Calculated properties

DFT (r2SCAN) gives Cd$_3$Hg$_4$STe$_6$ (R3m) a lattice parameter a of 4.583 Å, a c-axis lattice parameter of 78.42 Å, a calculated density of 6.764 g/cm3 and an average nearest-neighbor distance of 2.783 Å.
r2SCAN+rVV10 predicts that Cu$_2$MoCl$_6$ (R$\bar{3}$) has a lattice parameter a of 6.201 Å, a c-axis lattice parameter of 17.33 Å, a calculated density of 3.762 g/cm3 and an average nearest-neighbor distance of 2.235 Å.